Computed values

* tetragonal In4SnSb2Se [#121]: r2SCAN calculated band gap E_g 0.0 eV
* rhombohedral TaHf2C2 [#166]: optPBE-vdW calculated band gap E_g 0.0 eV